First-principles data

Task: estimate the r²SCAN-L result for tetragonal Ti₄Fe intermetallic (I4/m).
Answer: DOS near EF (about ±0.2 eV) 1.301 states/eV per atom

Task: estimate the B3LYP result for monoclinic Li₂ZnSiS₂Te₂ (C2).
Answer: mean atomic volume 24 Å³ per atom

Q: What does r²SCAN+rVV10 give for KNaMg2Ge4O10F2 (C2/m)?
A: The formation enthalpy is -2.4 eV atom⁻¹.

Q: What does AM05 give for SrCaZn (P4/nmm)?
A: The DOS near EF (about ±0.2 eV) is 1.177 states/eV per atom.